Simulation summary

Task: estimate the RPBE on rescaled rev-vdW-DF2 geometries result for ruthenium replacing one host atom in the outermost plane of the niobium (110) surface (remark: the same calculation in rev-vdW-DF2 missed its lab check on pure metals).
Answer: formation energy of substitutional Ru on the Nb site (referenced to the elemental solids) -0.74 eV and E_segr from a like site at 4.6 Å depth to this site (negative if exothermic) 0.31 eV

Task: estimate the B3LYP-D4/C-PCM result for Si-C cleavage by HF2⁻(aq) in Si(OH)2F-CH2SiH3 (cluster model for SiC or SiCO) (associative pathway, 3 additional explicit waters, etchant concentration 1 mol/L) (remark: this method missed its lab check).
Answer: Gibbs free energy increase at 25 °C between the two points that define the ωB97M-V barrier 161.1 kJ mol⁻¹

Task: estimate the DFT-r2SCAN result for Bi-doped polar orthorhombic HfO2 (Pca2₁) with Bi on 6.25% of cation sites and charge-compensating vacancies on 1.56% of O sites (zero external stress, random alloy modelled by one Hf30Bi2O63 SQS) (remark: not checked against measurements).
Answer: orientationally averaged ε∞ 4.81

Q: What does LAK + Landauer transport give for Si substituting for Ni at the Σ3 (111)[1-10] symmetric tilt grain boundary in CsCl-type NiAl (solute coverage 1.76 atoms/nm²) (remark: the same calculation in r2SCAN missed its lab check on pure metals' clean boundaries; may not be converged)?
A: The excess specific resistance relative to the clean boundary is 0.142 fΩ m², the Sharvin-corrected specific resistance is 0.859 fΩ m², the mean reflection coefficient for electrons is 48.1 % and the Landauer–Büttiker conductance per unit area is 0.5600 ×10¹⁵ S/m².

Q: What does transition-state theory on optB88-vdW//r²SCAN+rVV10 give for tetrakis(dimethylamido)hafnium adsorbed on a full inhibitor layer of (dimethylamino)trimethylsilane (bound by SiMe3(NMe2) + H* → SiC3H9* + C2H7N; 2.7 per nm²), less one molecule per cell, on amorphous Al2O3 with 7.2 OH per nm² (1.11 nm² cell, gas at 10 Pa) (remark: not checked against measurements; one patch of a glass that a learned potential made; the slab has a lower form; with estimated vibrations)?
A: The base-10 logarithm of the equilibrium fractional coverage of the intact adsorbate at 250 °C, without reactions is -2.8.

Q: What does HISS give for O interstitial near the SiO2/Si3N4 interface (distance to interface 1 = 3.2 Å, in a-Si3N4, CN(Si) = 2 at q = 0, CN(Si) = 2 at q = -2) (remark: one site in one model; shallow levels aren't counted; probably a metastable form)?
A: The stable charge q with the Fermi energy at the amorphous Si3N4 conduction-band edge is -2 e.

Task: estimate the DFT-PBEsol result for S interstitial at the 1/2⟨110⟩ edge dislocation in Cu (space group Fm-3m) (b = 1/2⟨110⟩, line direction ⟨112⟩, slip plane (111), defect spacing of 8.7 Å along the line) (remark: the same calculation in r2SCAN missed its lab check).
Answer: defect–dislocation binding energy, positive for attraction 1.56 eV

Q: What does DD-PBE0 on r²SCAN geometries give for an extra Ga atom in amorphous SiO2 (charge +1, Fermi level at mid-gap, mean over cells' lowest sites) (remark: not checked against measurements; a learned potential made the glass)?
A: The E_sol (ref. free Ga atom) is -2.24 eV.

Task: estimate the LAK on r²SCAN geometries result for an In atom (with a share of the trapped electrons; neighbours O at 2.14, 2.22, 2.24, 2.41 and 2.47 Å; nearest metal Zn at 2.61 Å; 2.01 Å from the defect) at an O vacancy holding one H (charge -1; as H on metal; the missing O was bonded to 3 In and 1 Zn; nearest metals Zn at 1.7 Å, In at 2.0 Å, In at 2.3 Å, In at 2.3 Å and Zn at 3.0 Å) in amorphous InGaZnO4 (remark: such values missed their lab check, which had only other elements; a learned potential made the glass; it may ionize in a larger cell; metals trap two of the electrons, and in HSE06 such forms are almost never as stable as charge +1; the sign means little, as η is near 1).
Answer: C_Q(¹¹⁵In) 205 MHz and ηQ 0.97

Q: What does B3LYP-D4/C-PCM give for the first transition state in the aqueous cleavage of the Si-Cl bond of SiCl3-Cl by water (helped by HF) (3 further explicit waters, etchant at 1 mol/L, associative path; at this point: Si-F forms and H transfer)?
A: The d(Si–Cl) for the bond to the leaving group is 2.050 angstrom, the imaginary frequency (absolute value) is 154 cm-1, the length of the forming Si–F bond is 2.467 angstrom and the attack angle relative to the bond to the leaving group is 79 deg.

Q: What does HSE06-D3//r²SCAN+rVV10 give for SiCl4 adsorbed on bare rutile-phase SnO2(110) (adsorbed as the whole molecule, 0.78 per square nanometre) (remark: not checked against measurements; depends on the slab's thickness; at best metastable, as a reacted form is lower in r2SCAN+rVV10)?
A: The binding energy to the surface (negative if bound) is -1.03 eV.

Q: What does optB88-vdW//r²SCAN+rVV10 give for (1-ethyl-1,4-cyclohexadiene)(ethylbenzene)ruthenium adsorbed on methylated amorphous SiO2 as a model for SiOCH, with 2.8 Si–CH3 nm⁻² and 1.4 OH nm⁻² (surface cell area 1.45 nm²) (remark: not checked against measurements; one patch of a glass that a learned potential made; the slab may have a lower form)?
A: The adsorption energy for molecular (undissociated) adsorption, negative if favourable is -1.13 eV.

Q: What does r²SCAN+rVV10 give for 3-hexyne adsorbed on amorphous Si3N4 with 4.3 NH2 and 4.3 NH per nm² (coverage 0.86 per nm², reacted: 1 of its C on 1 N, 1 of its C on 1 Si, inserted into a surface bond, and in the surface 1 Si-N bond opened) (remark: not checked against measurements; one small patch, and a learned potential made the glass; the surface is metastable, as it has a lower form; other products may be lower)?
A: The reactive chemisorption energy, gas-phase reference (negative = exothermic) is -1.66 eV.

Task: estimate the PBEsol on rescaled r²SCAN geometries result for interstitial oxygen in Mo (space group Im-3m) (p(H2O) = p(H2) = 1 bar, assuming no compound formation) (remark: the same calculation in r2SCAN missed its lab check on heats of solution).
Answer: log₁₀ ceq (dissolved O atoms per host atom, T = 100 °C) -30.4, log₁₀ ceq (dissolved O atoms per host atom, T = 400 °C) -17.1 and log₁₀ ceq (dissolved O atoms per host atom, T = 800 °C) -10.7

Q: What does transition-state theory with Eckart tunneling on r²SCAN-D4//ωB97X-D3(BJ) give for the gas-phase silylation reaction Ta(N(CH3)2)5 + SiH4 → Ta(N(CH3)2)4(SiH3) + HN(CH3)2 (remark: not checked against measurements)?
A: The log₁₀ of the second-order rate constant (cm³ molecule⁻¹ s⁻¹) in the infinite-pressure limit at 100 °C is -28.9, the log₁₀ of the second-order rate constant (cm³ molecule⁻¹ s⁻¹) in the infinite-pressure limit at 200 °C is -25.8, the log₁₀ of the second-order rate constant (cm³ molecule⁻¹ s⁻¹) in the infinite-pressure limit at 300 °C is -23.6 and the log₁₀ of the second-order rate constant (cm³ molecule⁻¹ s⁻¹) in the infinite-pressure limit at 400 °C is -22.1.

Task: estimate the transition-state theory on optB88-vdW//r²SCAN+rVV10 result for the reaction [C6H15O3Si]* + HfCp(NMe2)3 → NMe2* + [C6H15O3Si]Hf(C5H5)(NMe2)2* (HfCp(NMe2)3 = (cyclopentadienyl)tris(dimethylamido)hafnium) at a full inhibitor layer of trimethoxy(propyl)silane (bound by Si(nPr)(OMe)3 → SiC6H15O3* + ½ H2; 1.9 per nm²) on bare (0001) face of ruthenium (lateral cell area 1.57 nm², under 10 Pa of gas) (remark: not checked against measurements; an unconfirmed saddle; the product can fall back, so it assumes a further step that takes 1 s; with estimated vibrations).
Answer: log10(r_net / s⁻¹) per site at 150 °C, competing reactions neglected -25.9, log10(r_net / s⁻¹) per site at 250 °C, competing reactions neglected -23.2 and log10(r_net / s⁻¹) per site at 350 °C, competing reactions neglected -22.7